DFT results

- ZrMnPd6 [P4/mmm]: r²SCAN formation energy -0.62 eV/atom
- BaSr2Cu3O6 [P4/mmm]: r2SCAN+U formation energy -1.85 eV/atom
- NaPdTeO6 [P-31c]: r²SCAN formation energy -0.91 eV/atom
- Co4NiPt [P6/mmm]: r²SCAN formation energy -0.03 eV/atom
- Cs2Cu2IrO6 [R-3m]: r2SCAN+U formation energy -1.05 eV/atom
- NaFe2O3 [P21/m]: r2SCAN+U formation energy -1.66 eV/atom
- Hf4InAlN2 [P-6m2]: r²SCAN formation energy -1.15 eV/atom
- KLuSe2 [R-3m]: r2SCAN+rVV10 formation energy -1.99 eV/atom
- Y3GaAl2 [P-3m1]: r²SCAN formation energy -0.50 eV/atom
- BaAg2SnTe3Se [P1]: r2SCAN+rVV10 formation energy -0.68 eV/atom
- Cs3Cd2PuCl9 [P-3m1]: r2SCAN+U formation energy -1.96 eV/atom
- Au3Zn2Ga2 [C2/m]: r²SCAN formation energy -0.17 eV/atom
- LaIrGe2 [Cmcm]: r²SCAN formation energy -0.90 eV/atom
- SrCuF4 [I41/a]: r2SCAN+U formation energy -3.01 eV/atom
- Ca2RhIr3As4 [P-4m2]: r²SCAN formation energy -0.71 eV/atom
- RbCr4O8 [I4/m]: r2SCAN+U formation energy -2.18 eV/atom
- ScHf2Zr3 [P-62m]: r²SCAN formation energy 0.00 eV/atom
- WTc2Se4 [P1]: r²SCAN formation energy -0.62 eV/atom
- C15H12CrN2O2S2 [P-1]: r2SCAN+rVV10 formation energy -0.08 eV/atom
- Mg3Ir5B2 [P4/mbm]: r²SCAN formation energy -0.48 eV/atom
- MnScInTe3 [P21/m]: r2SCAN+rVV10 formation energy -0.83 eV/atom
- CaTi2N3 [Immm]: r²SCAN formation energy -1.71 eV/atom
- BaIrZnIn [R3m]: r²SCAN formation energy -0.36 eV/atom
- SrPtSn [C2/m]: r²SCAN formation energy -0.89 eV/atom